Simulation summary

r2SCAN gives BaMg5Ge3 (Pnma) a shear modulus of 34 GPa and a Young's modulus of 82 GPa.
r2SCAN predicts that Ir$_{4}$NaSi$_{4}$ (P4/mmm, no. 123) has a density of 11.29 g/cm³, an energy above competing phases of 113 meV/atom, a cohesive energy of 5.93 eV/atom and a states at Fermi level of 0.12 per eV per atom.
r2SCAN predicts that NaThPd6 (P4/mmm) has a volume of 17.1 Å³ per atom.
r2SCAN predicts that YMgSn (I4/mmm) has a bulk modulus of 62 GPa.
r2SCAN predicts that TcVSi$_{4}$ (P6$_{4}$22, no. 181) has a bulk modulus of 214 GPa.
the study of doping limits (r2SCAN, against HSE06's band edges) gives BaO (P6$_{3}$/mmc, no. 194) a p-type doping limit above the valence-band top of -0.04 eV and a n-type doping limit below the conduction-band bottom of -0.41 eV.
r2SCAN+rVV10 gives SnPbSb$_{2}$Te$_{2}$ (P3m1, no. 156) (remark: without spin-orbit coupling) a theoretical band gap of 0.25 eV.
r2SCAN predicts that Al$_{3}$GaAuCu$_{3}$O$_{8}$ (R-3m, no. 166) has an energy of formation of -2.04 eV per atom.
r2SCAN+rVV10 gives a (001)-oriented surface of TiTlLi$_{3}$Se$_{4}$ (Pnma, no. 62) a surface energy of 0.36 J/m².
r2SCAN+rVV10 gives a (100)-oriented surface of In$_{3}$Li$_{3}$SiTe$_{4}$Se$_{4}$ (P2, no. 3) a surface energy of 0.59 J/m².
r2SCAN gives the (111) surface of MgRh2IrSnGe (Pnma) a work function of 4.33 eV.
PBEsol predicts that BiRaCsTeO$_{6}$ (P4$_{2}$/mmc, no. 131) has a shear modulus of 65 GPa and a Young's modulus of 165 GPa.
r2SCAN+U+rVV10 gives alpha-CuN$_{2}$O$_{6}$ an energy of formation of -0.46 eV per atom. When CuN2O6 (phase not stated) is measured, the formation enthalpy is -73.4 kcal/mol (298 K).
r2SCAN+rVV10 predicts that the (11-21) surface of α-quartz BeF2 (P3121) has a surface energy of 1.00 J/m².
r2SCAN+U predicts that Cu$_{6}$GdLa$_{17}$O$_{36}$ (Cm, no. 8) has a volume of 14.8 Å³ per atom.
r2SCAN gives RbLaZnTe3 (Cmcm) a net moment of 0.00 μB per atom.
r2SCAN+rVV10 gives Hf$_{3}$KN$_{4}$ (R-3m, no. 166) a bulk modulus of 169 GPa.
r2SCAN+rVV10 gives Bi$_{3}$Zn$_{3}$K$_{2}$ (P6$_{3}$/mcm, no. 193) a volume of 36.5 Å³ per atom.
r2SCAN predicts that SnHfGaBiO$_{8}$ (Imm2, no. 44) has a bulk modulus of 193 GPa.
r2SCAN+rVV10 predicts that Cs2CaSiTe4 (I-42m) has a bulk modulus of 18 GPa.
r2SCAN+rVV10 gives W$_{2}$Ba$_{3}$O$_{9}$ (R-3c, no. 167) a theoretical band gap of 3.92 eV.
an optimally tuned hybrid (PBE-based, with a spin-orbit correction) predicts that TaO$_{5}$P (Pnma, no. 62) has a theoretical excess of the least direct gap over the band gap, by the optimally tuned hybrid of 0.00 eV.
r2SCAN+rVV10 gives CsAgHfTe2Se (P21/m) a net moment of 0.00 μB per atom.
r2SCAN predicts that a (01-18)-oriented surface of Zr$_{3}$CaC$_{2}$N$_{2}$ (R-3m, no. 166) (remark: on (01−18), with the saddle 0.26 eV below the gas) has a barrier to splitting gaseous NH3 in r2SCAN of 0.00 eV.
r2SCAN+rVV10 predicts that HfTl$_{4}$Se$_{4}$ (P-1, no. 2) has a net moment of 0.00 μB per atom.
vdW-DF-cx predicts that TaS$_{2}$ (P-62c, no. 190) has a density of 6.86 g/cm³, an energy above competing phases of 16 meV/atom and a states at Fermi level of 0.75 per eV per atom. Experiment gives TaS2 (hexagonal, P63/mmc) a density of 6.86 g/cm³.
a learned potential (on structures that it relaxed and DFT didn't) predicts that MgNi7Si4O16 (R-3m) (ion: O, by: vacancy, directions: 3) has a migration barrier for O by vacancies in all three directions, by a learned potential of 1.99 eV.
r2SCAN gives Li3Ag2AuSc2Ga4O12 (C2/m) an energy of formation of -2.11 eV per atom.
r2SCAN predicts that Zr$_{3}$O (P321, no. 150) has a mean surface energy of the equilibrium shape of 1.36 J/m², a share of the equilibrium shape on its main form of face of 47 %, a flatness of the equilibrium shape of 2.02, an elongation of the equilibrium shape of 1, a sphericity of the equilibrium shape of 0.85 and a formation energy of a 5 nm particle of -1.240 eV per atom.
r2SCAN gives RuNbGe (Pnma, no. 62) an energy of formation of -0.46 eV per atom.
r2SCAN predicts that Pt$_{2}$Ni$_{4}$Ta$_{3}$ (Immm, no. 71) has a density of 15.34 g/cm³, an energy above competing phases of 14 meV/atom, a cohesive energy of 6.47 eV/atom and a states at Fermi level of 0.38 per eV per atom.
r2SCAN gives a (112)-oriented surface of Zn$_{5}$HgNb$_{2}$ (P4/mmm, no. 123) an adsorption energy of whole CH4 in r2SCAN of -0.40 eV.